Simulation summary

According to DFT-r2SCAN, crystalline InGaZnO4 (R3m) at a substitutional Zr doping level of 1.4×10²¹/cm³ (In-site fraction 11.1%) (periodically doped crystal, Ga and Zn segregated by layer, neutral dopants, cell held at the pristine r2SCAN size and shape, no spin-orbit interaction) (remark: not checked against measurements) has an rms electron–defect scattering matrix element of the dopant multiplied by supercell volume Ω, for q = 0.73 Å⁻¹ at 1.51 eV from the conduction band edge of 35 eV Å³. According to ωB97M-V//ωB97X-D3(BJ), loss of O⁺ from gas-phase TeO3⁺ leaving neutral TeO2 (remark: not checked against measurements; unsure, as CCSD(T) disagrees; spin-contaminated) has a 0 K dissociation energy of 4.10 eV. At the r2SCAN+rVV10 level, Zr-doped polar orthorhombic (Pca2_1) HfO2 with Zr on 75% of cation sites, the dopants filling adjacent cation planes normal to the polar phase's c axis in turn (Zr24Hf8O64 supercell, cell shape and volume relaxed to zero stress) shows a mean Born charge of zirconium of 5.35 e, a mean Born charge of hafnium of 5.27 e and a mean Born charge of oxygen of -2.67 e. At the r2SCAN+rVV10 level, the band of the antisymmetric C-H stretch of CH3 bonded to N (the higher in wavenumber of 2 such; 3 modes per cell) at the reacting site after the step O-H* + HfCp(NMe2)3 → O-Hf(C5H5)(NMe2)2* + HNMe2 on α-cristobalite SiO2(101) with 4.9 single silanols per nm² (1.6 nm² cell) (remark: such values missed their lab check in r2SCAN+rVV10; the product may have lower forms) shows an intensity-weighted band centre (harmonic) of 3099 cm^-1, an anharmonic wavenumber ν̃_anh (Morse approximation) of 2967 cm^-1 and a harmonic wavenumber after deuteration (H → D) of 2292 cm^-1. At the scalar-relativistic r2SCAN level, an isolated neutral P–Mo atom pair (lowest state found, E(AB) − E(A) − E(B)) (remark: not checked against measurements) shows an interatomic potential at 1.8 Å of -1.279 eV and an interatomic potential at 2 Å of -2.899 eV. According to r2SCAN+rVV10, Pca2₁ ZrO2 with 3.12% Ce on the cation sites (cell and ions relaxed to zero stress, single Zr31CeO64 SQS cell) has a Bader charge of Ce (average) of 2.41 e, a Bader charge of Zr (average) of 2.69 e and a Bader charge of O (average) of -1.34 e. According to DFT-HSE06, silicon incorporated on the zirconium sublattice (SiZr) in monoclinic ZrO2 (remark: this charge state isn't settled) has a shortest Si–O bond length, q = -1 of 1.66 Å, a displacement of Si from the lattice site in charge state -1 of 0.64 Å, a shortest Si–O bond length, q = -2 of 1.76 Å and a displacement of Si from the lattice site in charge state -2 of 0.51 Å. At the LAK on r2SCAN geometries level, an O atom (of a hydroxyl; neighbours Ga at 2.04 Å (which has 5 O), In at 2.28 Å (5 O), In at 2.34 Å (6 O); H at 0.979 Å; 0.98 Å from the defect) at interstitial H (charge +1; as a hydroxyl; nearest metals Ga at 2.5 Å, Zn at 2.6 Å, In at 2.7 Å, In at 2.9 Å and In at 3.1 Å) in amorphous In-Ga-Zn-O (In:Ga:Zn = 3:1:1) (remark: such values missed their lab check; a learned potential made the glass) shows a nuclear quadrupole coupling constant C_Q of ¹⁷O of -5.94 MHz and an asymmetry parameter of the nuclear quadrupole interaction of 0.55. At the transition-state theory on r2SCAN+rVV10 level, the reaction Si2H6(g) + H* → SiH3* + SiH4(g) (exchange with a surface group; the molecule's Si atom gives one of its own H atoms to the leaving group, and takes the surface's) at a surface Si atom on H-passivated Si(001)-(2×1) with +3.0% biaxial in-plane strain (2.51 nm² surface cell) (remark: not checked against measurements) shows a common logarithm of the rate constant in s⁻¹ for the adsorbed reactant to cross the barrier at 800 °C of 4.1 and a common logarithm of the rate constant in s⁻¹ for the adsorbed reactant to cross the barrier at 1000 °C of 5.5. According to HSE06 (partly with r2SCAN force constants) + T-matrix and Boltzmann transport, interstitial hydrogen (H_{i}) in cubic AlSb (-1 charge state, 1 × 10²⁰ defects per cm³, excluding phonon scattering by free carriers) (remark: the same calculation in r2SCAN missed its lab check on dopants that give free carriers; the defect's scattering is probably a little low; rough, as an atom is too loosely held to be harmonic) has a κL (300 K, massless defect, IFC perturbation only) of 27.7 W m-1 K-1. According to rev-vdW-DF2, Ni3Si (Pm-3m) has an ω_max (no LO–TO splitting) of 342 cm^-1, an E_ZPE of 0.041 eV per atom and a vibrational contribution to the molar entropy at 298 K, per mole of formula units of 105.7 J/(mol K). According to r2SCAN+rVV10, AlCl3 on Ru(0001) with one hcp-hollow O per four surface Ru atoms in a (2×2) arrangement (molecularly adsorbed at 0.99 per nm²) has a shortest Cl-Ru bond length between adsorbate and surface of 2.49 Å, a shortest Al-O bond length between adsorbate and surface of 1.79 Å and a largest Al-Cl bond length change, adsorbed minus free molecule of 0.182 Å. At the scalar-relativistic ωB97M-V level, an isolated neutral Br–Tc atom pair (lowest state found, E(AB) − E(A) − E(B)) (remark: not checked against measurements) shows an interatomic potential at 0.7 Å of 716.4 eV, an interatomic potential at 0.8 Å of 446.0 eV, an interatomic potential at 0.9 Å of 284.0 eV, an interatomic potential at 1 Å of 181.3 eV, an interatomic potential at 1.1 Å of 115.7 eV and an interatomic potential at 1.2 Å of 73.69 eV. According to DFT-r2SCAN, an O atom (bonded to 3 In and 1 Zn; 3.14 Å from the defect) at an O vacancy (charge 0; the missing O was bonded to 4 In; nearest metals In at 2.0 Å, In at 2.1 Å, In at 2.3 Å, In at 2.4 Å and In at 3.5 Å) in amorphous In-Zn oxide (In:Zn = 5:1) (remark: not checked against measurements; a learned potential made the glass; it may ionize in a larger cell; with the core hole its sign may differ) has an O 1s XPS binding energy shift (initial-state approximation) referenced to the mean of all O sites in the defect-free film of 0.18 eV and an initial-state ΔBE(O 1s) vs. the same atom without the defect of -0.13 eV. At the PBEsol + defect scattering theory level, interstitial P in CuAl2 (I4/mcm) (remark: not checked against measurements) shows a direction-averaged residual resistivity per atomic percent in the dilute limit of 9.23 μΩ cm per at.%. At the DFT-r2SCAN level, an N dangling bond (backed by two Si) near the interface of Si4O5N2 on Si(001) (3.7 Å into the amorphous Si4O5N2 from interface 2, total charge 0, reaction: N• + H2 → N-H + H) (remark: one path at one site in one model; the reactants have a lower arrangement; only H's modes are counted; not checked against measurements) shows a ΔE_ZPE‡ (forward, H) of -0.082 eV, a zero-point correction to the forward migration or reaction barrier for ²H of -0.058 eV, a ΔE_ZPE,rev (H) of -0.050 eV, a zero-point energy correction to the reverse barrier for deuterium of -0.036 eV, a ZPE correction to ΔE_rxn with ordinary hydrogen (protium) of -0.032 eV and a reaction-energy shift from zero-point motion for ²H of -0.022 eV. At the DFT-r2SCAN level, a Ga atom (bonded to 4 O; 3.21 Å from the defect) at an O vacancy holding one H (charge -1; as H on metal; the missing O was bonded to 2 In and 1 Ga; nearest metals Ga at 1.7 Å, In at 2.6 Å, Ga at 3.2 Å, Zn at 3.3 Å and In at 3.5 Å) in a-InGaZnO4 at a low density of 4.75 g/cm³ (remark: not checked against measurements; a learned potential made the glass; it may ionize in a larger cell; metals trap two of the electrons, and in HSE06 such forms are almost never as stable as charge +1; without the cell's charged background, about 0.2 eV higher per unit of positive charge; with the core hole its sign may differ) shows a Ga 1s XPS binding energy shift (initial-state approximation) referenced to the mean of all Ga sites in the defect-free film of -0.64 eV and an initial-state ΔBE(Ga 1s) vs. the same atom without the defect of -0.42 eV. According to HSE06 + Boltzmann transport with a constant mean free path, W5Si3 (I4/mcm) (r2SCAN structure) (remark: the same calculation in r2SCAN missed its lab check; a component's sign depends on the scattering that is assumed) has an ordinary Hall effect (OHE) coefficient in a weak a-axis magnetic field at 295 K (negative for electrons) of -4.63 ×10⁻¹⁰ m³/C, a low-field ordinary Hall coefficient RH at 295 K for B ∥ c of -0.231 ×10⁻¹⁰ m³/C and an ordinary Hall effect (OHE) coefficient averaged over orientations at 295 K (weak field, negative for electrons) of -3.16 ×10⁻¹⁰ m³/C. According to harmonic transition-state theory on optB88-vdW//rev-vdW-DF2, the reaction Mo(N(CH3)2)3* → Mo(N(CH3)2)2* + N(CH3)2* on Mo(321) (remark: the same calculation in rev-vdW-DF2 missed its lab check on barriers) has a log10 of the forward rate constant in s⁻¹ at 200 °C of 12.7, a log10 of the forward rate constant in s⁻¹ at 300 °C of 12.7, a log10 of the forward rate constant in s⁻¹ at 400 °C of 12.7 and a log₁₀(k_−1/s⁻¹), reverse step, per site with θ = 1 for each reacting adsorbate, T = 300 °C of 0.0. According to r2SCAN with HSE06 band edges, lead incorporated on the germanium sublattice (PbGe) in ordered Ge0.25Si0.75 (P-4m2) (ordered phase of the alloy, optimal growth conditions for incorporation, chemical potentials of 0 eV (Pb) and 0 eV (Ge) relative to their elemental references) (remark: not checked against measurements) has a defect formation energy at the valence band maximum (q = 0) of 1.30 eV and a formation energy (EF = Eg/2) of 1.30 eV. According to rev-vdW-DF2, the surface reaction Pt(CH3)3_ads → Pt(CH3)2_ads + CH3_ads over Pt(111) (remark: this method missed its lab check) has a barrier height from the adsorbed reactant to the transition state of 0.66 eV. According to r2SCAN+rVV10, polar orthorhombic (Pca21) Hf0.5Zr0.5O2 with Gd on 6.25% of the cation sites and compensating vacancies on 1.56% of the O sites ((111) film at +1% biaxial strain, one quasi-random Hf15Zr15Gd2O63 cell, lowest unconstrained path found for polarization reversal in 32 formula units) (remark: 4f levels left out) has a V/N_cation at the transition state of 34.12 Å3 and a calculated VBM–CBM gap (at the transition state) of 4.2 eV. At the harmonic transition-state theory on rev-vdW-DF2 level, surface decomposition of MoOBr2* to MoBr2* + O* on the Si termination of Mo3Si(110) (remark: this method missed its lab check on barriers) shows a log10 of the forward rate constant in s⁻¹ at 200 °C of 6.1, a log10 of the forward rate constant in s⁻¹ at 300 °C of 7.2, a log10 of the forward rate constant in s⁻¹ at 400 °C of 7.9 and a log₁₀(k_−1/s⁻¹), reverse step, per site with θ = 1 for each reacting adsorbate, T = 300 °C of 8.3. At the ωB97X-D3(BJ) level, gaseous TeCl3 (name: tellurium trichloride) shows a distance from the Te centre to the nearest ligand Cl atom of 2.283 Å, a longest center-to-ligand Te–Cl distance of 2.405 Å, a minimum Cl-Te-Cl angle of 90 deg and a maximum Cl–Te–Cl valence angle of 152 deg.